Simulation summary

We ran DFT-r2SCAN on LiAgIn2S4 (space group I-4, no. 82) (fixed LiAgGa2S4 cell) (remark: without LO-TO splitting) and found that its highest phonon wavenumber at q = 0 (without LO–TO splitting) is 488 cm^-1.
When PbCd3Se2Te2 (space group Amm2, no. 38) is calculated with evGW0@r²SCAN, the calculated E_g^dir is 1.950 eV.
When unstrained BaTiO3 (P4mm) is measured, the band gap is 3.25 eV. We ran DFT-HSE06 on orthorhombic perovskite BaTiO3 (strained +1.5% in shear between [001] and [010]) and found that its calculated energy band gap is 3.7 eV.
When In2GaAlN4 (space group P3m1, no. 156) is calculated with DFT-r2SCAN, the enthalpy of formation is -0.5 eV per atom.
When BaAl2PtSi (space group I4mm, no. 107) (fixed BaMg2PtSi cell) is calculated with DFT-HSE06, the calculated energy band gap is 0.0 eV.
When In6NPSb4 (space group Pmm2, no. 25) is calculated with DFT-HSE06, the calculated energy band gap is 0.0 eV.
When CrRh4 (space group I4/m) (-0.5% uniaxial strain along [100]) is calculated with MGGAC, the calculated energy band gap is 0.0 eV.
When Zr3TiO (space group Pm-3m, no. 221) is calculated with PBEsol+U, the average volume per atom is 17 Å³ per atom.
We ran DFT-r2SCAN on Sr2IrBiO6 (space group P-1, no. 2) (fixed Ba2IrBiO6 cell) (remark: doubtful) and found that its calculated energy band gap is 0.0 eV.
We ran DFT-r2SCAN on BaCuSn (space group Imm2, no. 44) (fixed BaAgSn cell) and found that its average nearest-neighbour interatomic distance is 3.097 angstrom and its mean distance between the copper site and the 3 closest atoms is 2.949 angstrom.
We ran revPBE0 on Ag2ZnSiO4 (space group Pc, no. 7) ((001) biaxial strain, ε = +3%) and found that its calculated E_g^dir is 2.993 eV.
When Hf2Ir (space group I4/mcm, no. 140) is calculated with DFT-r2SCAN, the ρλ along the c-axis is 16.68 10⁻¹⁶ Ω m².